Computed values

Within transition-state theory on r2SCAN+rVV10, MoCl5 adsorbed on a full inhibitor layer of bis(dimethylamino)dimethylsilane (bound by SiMe2(NMe2)2 + H* → SiC4H12N* + C2H7N; 1.4 per nm²) on OH-covered Cu₂O(100) (5.6 bridging OH per nm²), a model for native Cu oxide (10 Pa gas pressure, 1.43 nm² cell) (remark: not checked against measurements; with estimated vibrations) is found to have a log10 of the equilibrium fractional coverage by the intact molecule, ignoring reactions (400 °C) of 0.0.
(1,3-cyclohexadiene)(p-cymene)ruthenium adsorbed on a full inhibitor layer of acetylacetone (enol) (bound by Hacac + NH2* → C5H7O2* + NH3; 3.4 per nm²), less one molecule per cell, on amorphous Si3N4 with 4.3 NH2 and 4.3 NH per nm² (1.16 nm² cell, gas at 10 Pa) was studied in transition-state theory on r2SCAN+rVV10 (remark: not checked against measurements; crowded by its periodic images; one patch of a glass that a learned potential made; the slab has a lower form; with estimated vibrations), where its log10 of the equilibrium fractional coverage by the intact molecule, ignoring reactions (250 °C) equals -7.5.